Calculations on the SrH₂ (1 1 1) surface [Fm3̄m, no. 225] (10.2 Å film) with PBE+D4 yield an ionization potential of 4.12 eV.
With PBEsol, we obtain for the Ge₅C (1 0 0) surface [I4̄m2, no. 119] (5.6 Å film, hydrogen-capped) an ionization potential of 3.95 eV.
Calculations on the (110) surface of rock-salt PbSe [Fm-3m] (11.0 Å film) with PBE yield an ionization potential of 4.47 eV.
Calculations on the orthorhombic ZnAs (0 1 0) surface (11.0 Å film) with PBE yield an ionization potential of 4.73 eV.
Calculations on an ultrathin sheet of MgZnCl₄ [P2/m, no. 10] (2 layers) with RPBE+D3 yield an ionization potential of 7.83 eV.
Calculations on the MgTa₂O₆ (0 0 1) surface [P4₂/mnm, no. 136] (4.6 Å film) with PBEsol yield an ionization potential of 7.31 eV.
Calculations on the tetragonal scheelite BiVO₄ (0 0 1) surface (11.8 Å film) with PBE yield an ionization potential of 7.27 eV.
Calculations on the Ga₃Al₂AsSb₄ (1 0 0) surface [Imm2, no. 44] (8.6 Å film) with rSCAN yield an ionization potential of 4.96 eV.
Calculations on the In₂PAs (1 1 0) surface [I4̄2d, no. 122] (12.9 Å film) with PBE yield an ionization potential of 5.01 eV.
Calculations on a thin (0001)-oriented layer of In₂O₃ (about 10 Å thick) with PBE yield an ionization potential of 6.56 eV.
Calculations on a sheet of InCr3O4Cl4 with LDA (remark: doubtful) yield an ionization potential of 5.71 eV.
With HSE06, we obtain for an ultrathin sheet of BN an ionization potential of 6.57 eV.
With r2SCAN+D3(BJ), we obtain for the Al₃PAs₂ (112̄0) surface [P3m1, no. 156] (4.0 Å film) an ionization potential of 6.02 eV.
With BLYP, we obtain for an ultrathin sheet of alpha-SnO (1 layer) an ionization potential of 5.18 eV. When SnO (P4/nmm) is measured, the ionisation energy is 4.65 eV (film, p-type, measured in air, photoelectron spectroscopy in air).
With PBE+D3(BJ), we obtain for a sheet of PtS2 [P-3m1] (3 layers) an ionization potential of 5.40 eV.
Calculations on an ultrathin sheet of Pd₃SeS₅ with PBE (remark: doubtful) yield an ionization potential of 6.26 eV.
With PBEsol, we obtain for the In₃P₂Sb (1 0 0) surface [I4̄m2, no. 119] (6.5 Å film) an ionization potential of 4.70 eV.
With vdW-DF-C09, we obtain for the Sr₂ZrTiO₆ (1 0 0) surface [I4/m, no. 87] (11.4 Å film) an ionization potential of 5.95 eV.
Calculations on the KInTe₂ (1 0 1) surface [I4/mcm, no. 140] (8.5 Å film) with HSE06@PBE yield an ionization potential of 5.23 eV.
Calculations on an ultrathin sheet of In₂TeSe [Cm, no. 8] (1 layer) with PBE+D3(BJ) (remark: doubtful) yield an ionization potential of 5.61 eV.
With HSE06, we obtain for an ultrathin sheet of As₃SbSe₃Te₃ (remark: doubtful) an ionization potential of 5.65 eV.
With HSE06@PBE, we obtain for the Ag₂GeS₃ (0 1 0) surface [Cmc2₁, no. 36] (7.0 Å film) an ionization potential of 6.58 eV.
Calculations on the (010) surface of Ge5Si [Imm2] (12.1 Å film, hydrogen-capped) with HSE06@PBE yield an ionization potential of 4.73 eV.
Calculations on a sheet of InGaSeTe [P3m1] (2 layers) with PBE+D3(BJ) (remark: doubtful) yield an ionization potential of 5.41 eV.